First-principles data

We ran r²SCAN+rVV10 on Rb2AgMnS4 (space group Fddd) and found that its volume magnetization μ0M is 0.11 T.
When PtZnGa2 (space group Cmcm) is calculated with r2SCAN meta-GGA, the ⟨q_Bader⟩(Pt) is -1.32 e, the ⟨q_Bader⟩(Zn) is 0.50 e and the ⟨q_Bader⟩(Ga) is 0.41 e.
We ran r2SCAN meta-GGA on La4Ti3O8S4 (space group C2) and found that its elastic shear modulus is 51.6 GPa, its Young's modulus E is 131 GPa, its lateral contraction ratio ν is 0.27, its D_calc is 5.17 g/cm3, its bulk modulus −V(∂P/∂V) is 92.7 GPa and its universal anisotropy index A^U is 0.50.
When Sr3AuSn3Bi2 (space group P-62m) is calculated with r²SCAN+rVV10, the V/N is 30.5 Å^3/atom.
We ran r2SCAN meta-GGA on La2NiAl7 (space group I41md) and found that its ε′(633 nm) is -2.7 and its imaginary part of the dielectric constant at a wavelength of 633 nm is 25.
When Na3Ca2TaS6 (space group C2/m) is calculated with r2SCAN meta-GGA, the hole effective mass along a is 0.86 m₀, the mh* along b is 0.94 m₀ and the hole effective mass perpendicular to the ab plane is 2.3 m₀.
We ran r2SCAN meta-GGA on Sc5Co2Ge (space group I4/mcm) and found that its magnetic moment per atom is 0.00 Bohr magnetons per atom.
When NbNiCu (space group P-6m2) is calculated with r2SCAN meta-GGA, the Vzz(Nb) is 6.29 ×10²¹ V/m², the EFG asymmetry parameter η at the Nb site is 0.00, the magnitude of the Nb quadrupole coupling constant is 48.7 MHz, the maximum niobium nuclear quadrupole resonance (NQR) frequency is 8.11 MHz, the Vzz(Ni) is 1.15 ×10²¹ V/m² and the EFG asymmetry parameter η at the Ni site is 0.00.
When La3Ni4Ga2 (space group C2/m) is calculated with r2SCAN meta-GGA, the minimum Ni–Ga interatomic distance is 2.43 Å and the minimum La–Ni interatomic distance is 2.84 Å.
We ran r2SCAN meta-GGA on Ca4Si2O7F2 (space group P21/c) and found that its dE_g/dP is 49.1 meV/GPa, its computed dE_g/d ln V is -4.60 eV, its computed dE_g^dir/d ln V is -5.14 eV and its bulk modulus −V(∂P/∂V) is 93.6 GPa.
When Y2Ni5Pt5 (space group Pmmm) is calculated with r2SCAN meta-GGA, the modulus of the Ni atomic spin moment with SO coupling is 0.69 μ_B, the modulus of the Pt atomic spin moment with SO coupling is 0.15 μ_B and the net spin moment with SOC is 3.69 μB per formula unit.
When BaNiCuSi (space group P-3m1) is calculated with r2SCAN meta-GGA, the magnitude of the Ni quadrupole coupling constant is 16.7 MHz, the maximum nickel nuclear quadrupole resonance (NQR) frequency is 8.36 MHz, the Vzz(Cu) is 6.97 ×10²¹ V/m², the EFG asymmetry parameter η at the Cu site is 0.00, the magnitude of the Cu quadrupole coupling constant is 37.1 MHz and the maximum copper nuclear quadrupole resonance (NQR) frequency is 18.5 MHz.
We ran r²SCAN+rVV10 on MoSbOF9 (space group P21/c) and found that its average QTAIM atomic volume of Mo is 8.8 Å³, its average QTAIM atomic volume of Sb is 8.2 Å³, its average QTAIM atomic volume of O is 16.7 Å³ and its average QTAIM atomic volume of F is 14.8 Å³.
When Yb3Cu2O4Br2 (space group I4/mmm) is calculated with r²SCAN+rVV10, the volume magnetization μ0M is 0.064 T and the spin polarization at the Fermi level is -92 %.
When Sr2Pd3AuSn4 (space group P-4m2) is calculated with r2SCAN meta-GGA, the interband ε2 at 3 eV is 4.8 and the interband ε2 at 5 eV is 6.5.
When Y6IrI10 (space group P-1) is calculated with r²SCAN+rVV10, the computed electronic band gap is 0.20 eV.